First-principles data

| Compound | System | Functional | Remark | Stable charge state with the Fermi level at the VBM of orthorhombic Hf0.5Zr0.5O2 [e] | Stable charge state with the Fermi level at the CBM of orthorhombic Hf0.5Zr0.5O2 [e] |
|---|---|---|---|---|---|
| oxygen at an interstitial site near the junction of orthorhombic-phase Hf0.5Zr0.5O2(100) and amorphous SiO2 | site in a-SiO2 at 4.4 Å from interface no. 1, coordinated by 2 Si in the 0 state and by 2 Si in the -2 state | HISS | one site in one model; shallow levels aren't counted; the defect moves or rebonds away from this site; its depth differs with its charge | 0.00 | -2 |
| an O vacancy with added 2 H near the interface of orthorhombic Hf0.5Zr0.5O2(100) on amorphous Al2O3 | 0.7 Å into the amorphous Al2O3 from interface 1 | HSE06 | one site in one model; shallow levels aren't counted; the passivant doesn't stay bonded at the defect | 4 | 0.00 |